formula; symmetry; method; result
In2CaSe4; Pnma; HSE06+D3; ΔHf -1.1 eV/atom
Sn8YCa3P8; R-3m; DFT-r2SCAN; net magnetic moment μ 0.0 μ_B/atom